Simulation summary

compound  system  functional  remark  result
boron-doped wurtzite GaN (4.17% of cation sites)  (0001) film at 0% biaxial strain, one quasi-random Ga46B2N48 cell  HSE06 on r2SCAN+rVV10 geometries  this method missed its lab check  calculated energy band gap (counting any defect levels) 3.37 eV
polar orthorhombic (Pca21) ZrO2 with Sn on 6.25% of the cation sites and uncompensated vacancies on 3.12% of the O sites  stress-free, one quasi-random Zr30Sn2O62 cell  HSE06 on r2SCAN+rVV10 geometries  not checked against measurements  calculated energy band gap (counting any defect levels) 3.39 eV
180° DW on (110) in o-Hf₀.₅Zr₀.₅O₂ (Pca21)  with the tetragonal pattern reversed and the polar layers in register, cations ordered in planes that alternate along c  r2SCAN+rVV10  not checked against measurements  calculated energy band gap (of a single domain, on the supercell's k-mesh) 4.52 eV; calculated energy band gap (with the walls, on the supercell's k-mesh) 4.54 eV; valence band edge relative to the single-domain value -0.02 eV; conduction-band edge shift relative to a single domain 0.00 eV
Be-doped m-HfO₂ (P21/c), 3.12 cat% Be, with 1.56% compensating O vacancies  stress-free, one quasi-random Hf31BeO63 cell  DFT-LDA  not checked against measurements  calculated energy band gap (counting any defect levels) 3.73 eV
polar o-ZrO₂ co-doped on the cation sublattice with La (6.25%) and Ta (6.25%)  (001) film at 0% biaxial strain, one quasi-random Zr28La2Ta2O64 cell  HSE06 on r2SCAN+rVV10 geometries  not checked against measurements  calculated energy band gap (counting any defect levels) 5.22 eV
anatase-type TiO₂  (101) film at +2% biaxial strain, space group C2/m  DFT-LDA  not checked against measurements  calculated energy band gap 2.15 eV
O-deficient Ca-doped monoclinic ZrO₂ (P21/c), 3.12% of cations replaced by Ca, 1.56% of O sites vacant to balance the dopant and 1.56% more vacant and uncompensated  stress-free, one quasi-random Zr31CaO62 cell  HSE06 on r2SCAN+rVV10 geometries  not checked against measurements  calculated energy band gap (counting any defect levels) 2.33 eV
the 180° domain wall on (11-20) in wurtzite LiI  the armchair inversion boundary  HSE06 on r2SCAN+rVV10 geometries  not checked against measurements; small changes of the gap are unreliable  calculated energy band gap (of a single domain, on the supercell's k-mesh) 5.41 eV; calculated energy band gap (with the walls, on the supercell's k-mesh) 5.38 eV; valence band edge relative to the single-domain value 0.04 eV; conduction-band edge shift relative to a single domain 0.01 eV
Gd-doped rocksalt Al₀.₇₅Sc₀.₂₅N with 12.5% of the cation sites substituted  stress-free, one quasi-random Al30Sc12Gd6N48 cell  r2SCAN meta-GGA  the same calculation in HSE06 missed its lab check; 4f levels left out  calculated energy band gap (counting any defect levels) 1.40 eV
Gd-Nb co-doped m-HfO₂ (P21/c), 6.25 cat% Gd and 6.25 cat% Nb  stress-free, one quasi-random Hf28Gd2Nb2O64 cell  HSE06 on r2SCAN+rVV10 geometries  not checked against measurements; 4f levels left out  calculated energy band gap (counting any defect levels) 4.56 eV
polar orthorhombic (Pca21) ZrO2 with Al on 3.12% of the cation sites, Gd on 3.12% of the cation sites and compensating vacancies on 1.56% of the O sites  stress-free, one quasi-random Zr30AlGdO63 cell  HSE06 on r2SCAN+rVV10 geometries  not checked against measurements; 4f levels left out  calculated energy band gap (counting any defect levels) 5.19 eV
180° DW on (100) in o-ZrO₂ (Pca21)  with the tetragonal pattern kept and the polar layers in register  r2SCAN+rVV10  not checked against measurements  calculated energy band gap (of a single domain, on the supercell's k-mesh) 4.40 eV; calculated energy band gap (with the walls, on the supercell's k-mesh) 4.33 eV; valence band edge relative to the single-domain value 0.01 eV; conduction-band edge shift relative to a single domain -0.05 eV